Computed values

At the r2SCAN+rVV10 level, layered hexagonal (held flat) Zn0.67Mg0.33O with S on 2.08% of the anion sites (stress-free, one quasi-random Zn32Mg16O47S cell) (remark: not checked against measurements) shows an energy difference from the wurtzite phase, E − E_wurtzite of 59.0 meV per formula unit.

According to RPBE + harmonic transition-state theory on rescaled rev-vdW-DF2 geometries and vibrations, inward hopping of S at the Si termination of TaSi2(10-12) (1.0 S atoms/nm², from its most stable site on the surface to that up to 2.15 Å deep) (remark: not checked against measurements; a lower route may have been missed) has a log10 of the rate coefficient in 1/s at 200 °C of -51.2, a log10 of the rate coefficient in 1/s at 300 °C of -40.1 and a log10 of the rate coefficient in 1/s at 400 °C of -32.2.

At the LAK on r2SCAN geometries level, an O atom (bonded to 3 Ga at 1.86 to 1.90 Å) (the 2nd highest in coupling of 4 such) in amorphous form of Ga2O3 (defect-free, quenched sample 7) (remark: such values missed their lab check; a learned potential made the glass) shows a nuclear quadrupole coupling constant C_Q of ¹⁷O of 5.67 MHz.

At the rev-vdW-DF2 on r2SCAN+rVV10 geometries level, one Nb atom on free-standing monolayer 1T-PtS2 with two S vacancies, one in each face and as close as they can be (remark: the same calculation in r2SCAN+rVV10 missed its lab check; the empty opening is metastable; at its deepest site the atom has taken the place of one Pt, which it pushed off; a lower state that displaces an atom of the sheet isn't counted) shows an adsorption energy at the most stable site, relative to the isolated atom (positive = bound) of 7.46 eV.

According to r2SCAN+rVV10, one adsorbed S atom on the bare (10-10) surface of GaN has a minimum adatom–N distance in the ground-state adsorption geometry of 1.82 Å, a Δz from the clean surface's topmost atom, at the most stable binding site of 1.47 Å, a net atomic charge from Bader analysis at the most stable site of -0.21 e and an abs(ms) of the adatom from Hirshfeld partitioning, lowest-energy adsorption site of 0.00 Bohr magnetons.

At the r2SCAN meta-GGA level, an O atom (bonded to 1 In and 2 Ga; 3.27 Å from the defect) at interstitial H (charge -1; as a hydroxyl; nearest metals In at 2.5 Å, Ga at 2.7 Å, In at 2.8 Å, In at 2.8 Å and Ga at 2.9 Å) in non-crystalline In-Ga oxide of metal composition In:Ga = 2:1 (remark: not checked against measurements; a learned potential made the glass; it may ionize in a larger cell; metals trap two of the electrons, and in HSE06 such forms are almost never as stable as charge +1; includes a lasting rearrangement of the glass; without the cell's charged background, about 0.2 eV higher per unit of positive charge; with the core hole its sign may differ) shows an O 1s binding energy shift in the initial-state approximation, relative to the O mean in the pristine film of 0.37 eV and an O 1s BE shift (initial state only, same atom, defective minus pristine) of -0.10 eV.

According to LAK ΔSCF on r2SCAN geometries, a Ti atom (bonded to 3 O at 1.90 to 2.24 Å and 4 N at 2.01 to 2.64 Å; bonded to the added O; 0.5 Å outside the electrode's outer plane) at O on N's site (in the electrode's outer plane) in a stack of amorphous ZrO2 sandwiched between TiN(001) electrodes with 5.2 additional O atoms/nm² (remark: atoms' shifts narrowly missed their lab check; one small model of the interface) has a Ti 2p core-level shift relative to the same atom in the defect-free structure of 0.07 eV.

According to LAK on r2SCAN geometries, a Zn atom (bonded to 4 O; to 5 O without the defect; 2.31 Å from the defect) at an O vacancy (charge 0; the missing O was bonded to 2 In and 1 Zn; nearest metals In at 2.0 Å, Zn at 2.3 Å, In at 2.6 Å, Zn at 2.6 Å and In at 3.0 Å) in a-InGaZnO (In:Ga:Zn = 2:1:3) (remark: such values missed their lab check; a learned potential made the glass; it may ionize in a larger cell) has a ⁶⁷Zn quadrupole coupling constant (C_Q) of -21.3 MHz.

At the HISS level, N(O) in zircon (ZrSiO4) (net spin 1 μB at charge +4 and 2 μB at charge +3) (remark: it has rearranged away from the named sites; the same atoms are lower as another defect; one charge is never the lowest (negative U); this method missed its lab check) shows a (+4/+3) defect level above the top of the valence band of 3.53 eV and a (+4/+3) defect level below the bottom of the conduction band of 3.88 eV.

According to r2SCAN+rVV10//rev-vdW-DF2, the reaction Mo(acac)3(g) + SiH4(g) → Mo(s) + SiH3OC(CH3)(CHC(CH3)(O))(g) + 8/5 CH2CCHCCH(g) + 2 CO2(g) + 43/10 H2(g) (acac: acetylacetonate) (remark: this method missed its lab check, putting depositions too far uphill) has an electronic energy of reaction of 9.87 eV, a ΔG_rxn (200 °C, each gas at 1 bar) of 3.93 eV, a ΔG_rxn (300 °C, each gas at 1 bar) of 2.90 eV and a ΔG_rxn (400 °C, each gas at 1 bar) of 1.87 eV.

According to r2SCAN ΔSCF on r2SCAN+rVV10 geometries, an O atom (bonded to O and 3 Hf of the surface) of adsorbed atomic O on fluorinated monoclinic HfO2(-111), with 18.3 F per nm² (coverage 0.76 per nm²) (remark: not checked against measurements; the surface is metastable, as it has a lower form; a bond of the surface opens; less sure, as electrons probably drifted into a level that the hole pulls down) has an O 1s BE shift from O with 2 bonded H neighbors in H2O vapor of 0.47 eV and a final-state effect on the O 1s core-electron binding energy shift from O bonded to 2 H in gaseous H2O of -4.23 eV.

At the PBEsol at r2SCAN's lattice level, N(Se)-V(Se) in ZnSe (charge -1, Cs symmetry, local vibrational mode: the 3rd highest of 4, mainly a stretch of Zn-N) (remark: the structure may be metastable in r2SCAN) shows a harmonic frequency calculated in the 64-atom host supercell with one k-point of 495 1/cm.

According to r2SCAN-D4//ωB97X-D3(BJ), the ligand redistribution SiH2I2(g) + Al(CH3)2Cl(g) → SiHClI2(g) + AlH(CH3)2(g) (remark: not checked against measurements; the saddle lies below the separated products) has an enthalpy of the singlet transition state relative to the separated reactants at 298 K of 66.5 kJ mol⁻¹.

According to PBEsol ΔSCF on r2SCAN+rVV10 geometries, a surface O atom (bonded to Ti, and to Ti of the adsorbate; 0.1 Å above the adsorbate-free surface's top heavy atom; one of 2 alike) beside the adsorbed product of the step (O)2Ti(NMe2)2* + H2O → (O)2Ti(NMe2)(OH)* + HNMe2 (earlier: Ti(NMe2)4 binds at O-H and loses NMe2 as HNMe2, then the grafted group loses NMe2 as HNMe2 to another O-H) on (001)-oriented anatase TiO2 after surface hydroxylation (4.7 × 10¹⁴ terminal OH groups/cm²) (coverage 0.78 per nm²) (remark: its lab check passed, but had no case like this; the real surface's full reconstruction is left out; one NMe2 had taken a further hydrogen beforehand, which the equation doesn't show; the product may have lower forms) has a binding energy Eb of the oxygen 1s level with respect to the vacuum level of the surface without adsorbates (calibrated to one measured line) of 536.27 eV and a ΔEB(O 1s) relative to the substrate line of 0.59 eV.

According to r2SCAN meta-GGA, Na solute in cubic RuSi [No. 221] (rich limits set by the pure elements or spontaneous vacancies, ignoring other compounds) (remark: this method missed its lab check; this route is in doubt) has an activation energy for Ru-vacancy-mediated diffusion at equilibrium under Ru-rich conditions, referenced to the most stable site of 6.85 eV and an equilibrium activation energy Q for diffusion via Ru vacancies in the Si-rich limit, measured from its lowest-energy site of 6.04 eV.

At the r2SCAN with semicore states level, an O atom (bonded to 2 In and 1 Zn at 1.93 to 2.11 Å) in a-InGaZnO (In:Ga:Zn = 3:1:1) (defect-free, quenched sample 8) (remark: such values missed their lab check; a learned potential made the glass) shows a nuclear quadrupole coupling constant C_Q of ¹⁷O of 4.12 MHz.

At the LAK on r2SCAN geometries level, an O atom (bonded to 2 In and 2 Ga at 1.96 to 2.26 Å) in non-crystalline In-Ga oxide of metal composition In:Ga = 1:2 (defect-free, quenched sample 3) (remark: such values missed their lab check; a learned potential made the glass) shows a nuclear quadrupole coupling constant C_Q of ¹⁷O of 3.72 MHz.

According to LAK ΔSCF on r2SCAN geometries, an In atom (with a share of the trapped electrons; neighbours O at 2.23, 2.34, 2.36 and 2.60 Å; nearest metal In at 3.09 Å; 1.5 Å from the defect) at an O vacancy with one H 4.4 Å away (charge -1; as H on metal; the missing O was bonded to 3 In; the metals nearest to the vacant site are In at 1.5 Å, In at 2.2 Å, Ga at 2.5 Å, In at 2.7 Å and In at 3.5 Å) in amorphous In-Ga-Zn oxide (In:Ga:Zn = 3:1:2) (remark: not checked against measurements; a learned potential made the glass; it may ionize in a larger cell; metals trap two of the electrons, and in HSE06 such forms are almost never as stable as charge +1; includes a lasting rearrangement of the glass; without the cell's charged background, about 0.2 eV higher per unit of positive charge) has an EB(In 3d) − ⟨EB(In 3d, defect-free film)⟩ of -0.26 eV.

At the HSE06 on r2SCAN geometries level, BN in the cubic F-43m structure with 6.25% of the N atoms replaced by O (5.3×10²¹ cm⁻³) (periodic array of neutral dopants, at the undoped r2SCAN lattice, no spin-orbit coupling) (remark: not checked against measurements) shows a root-mean-square matrix element for electron scattering by dopants, multiplied by the cell volume, at wavevector transfer 1.74 Å⁻¹ and 0.00 eV from the band edge of 97 eV Å³.

According to LDA on r2SCAN+rVV10 geometries, the TiN/o-Hf0.5Zr0.5O2/TiN stack in short circuit ((001)-oriented Pca2_1 film, Ti-terminated (111) electrodes) (8 cation planes thick, ordered alloy, rock-salt TiN strained to fit the film, abrupt single-domain model, polarization counted from cubic fluorite, with 1/2 O added and 1/2 H added for each outermost cation at its top interface, polarized away from the top interface) (remark: not checked against measurements; the film became distorted at an interface) has an internal electric field along the film normal (positive along the polarization) of -2.1 MV/cm.

At the DFT (PBEsol) level, the band of the antisymmetric deformation of SiH3 bonded to O (one mode per cell) at the reacting site before the step O-H* + O-SiH3* → (O)2SiH2* + H2 (earlier: SiH3(NiPr2) binds at O-H and loses NiPr2 as HNiPr2) on amorphous InGaZnO4 surface model (OH coverage = 6.9 nm⁻²) (1.2 nm² cell) (remark: such values missed their lab check in r2SCAN+rVV10; one small patch, and a learned potential made the glass) shows a harmonic frequency of 880 1/cm.

According to r2SCAN meta-GGA, an O atom (bonded to 1 In and 2 Ga; 1.97 Å from the defect) at interstitial H (charge +1; as a hydroxyl; nearest metals Zn at 2.5 Å, Zn at 2.5 Å, Ga at 2.5 Å, In at 2.7 Å and In at 3.2 Å) in a-InGaZnO (In:Ga:Zn = 2:1:2) (remark: not checked against measurements; a learned potential made the glass; without the cell's charged background, about 0.2 eV higher per unit of positive charge; with the core hole its sign may differ) has an O 1s binding energy shift in the initial-state approximation, relative to the O mean in the pristine film of 0.10 eV and an O 1s BE shift (initial state only, same atom, defective minus pristine) of 0.22 eV.

According to RPBE on r2SCAN+rVV10 geometries, a wurtzite Al0.67Sc0.33N(0001) film sandwiched between two Pt(111) electrodes under short-circuit boundary conditions (8 cation planes thick, ordered alloy with zigzag chains of the rarer cation, fcc Pt strained to fit the film, single domain, with 1/3 F added for each outermost cation at its top interface, polarized toward the top interface) (remark: not checked against measurements; includes any change in the interface's reconstruction) has an energy change from the stoichiometric interface (relative to F2 at 0 K, uncorrected) of -1.85 eV per F added.

At the DFT (PBEsol) level, NiSi2(111)/α-quartz SiO2(0001) coincidence interface with Si and O terminations respectively, Ti on a Si site (one solute atom per 0.88 nm², matched at 7:4 surface cells, rotated by 19.1°, SiO2 strained by 2.4% and 2.4%) (remark: not checked against measurements; an idealized interface, with no sites tried inside the SiO2; the partner has distorted) shows a solute segregation energy to the energetically preferred site from a substitutional site in bulk NiSi2 (negative if bound) of -0.40 eV.